Simulation summary

We ran DFT-LDA on Mg2GeZn2O5 (R3m) and found that its atomic volume is 12.3 Å3/atom.

We ran TM on Ta2WMoC4 (Pmm2) and found that its atomic volume is 10.9 Å3/atom.

We ran DFT (r2SCAN) on NbO6Pb2Zr (R3m, #160) and found that its atomic volume is 14.1 Å3/atom.

We ran PET-OMAD-S (machine-learned potential) on MgSSe2Zn2 (I-4m2, #119) (biaxially strained by +2% in the (100) plane) and found that its atomic volume is 23.0 Å3/atom.